Compound & Space group & Case & experiment & Theory & Formation enthalpy [eV/atom] \\
\hline
BaMnO3 & P63mc & - & - & r²SCAN & -2.58 \\
wittichenite (BiCu3S3) & - & - & formation enthalpy -209.9 kJ/mol (298 K, EMF) & BEEF-vdW & -0.23 \\
B1 samarium(II) telluride & - & 4f electrons treated as valence & - & r2SCAN+U & -2.00 \\
NbCo3 & #186 & - & NbCo3 (phase not stated): formation enthalpy -14.1 kcal/mol (298 K) & PBE & -0.11 \\
L12 LiAl3 & - & - & - & revPBE+D3 & -0.10 \\
ZrW2O8 & P213 & - & - & HSE06 & -2.53 \\
antifluorite disodium telluride & - & - & formation enthalpy -349.4 kJ/mol (298 K) & PBE & -0.94 \\
α-caesium chloride & #221 & - & formation enthalpy -447 kJ/mol, or -2.32 eV/atom (298 K) & r²SCAN & -2.24 \\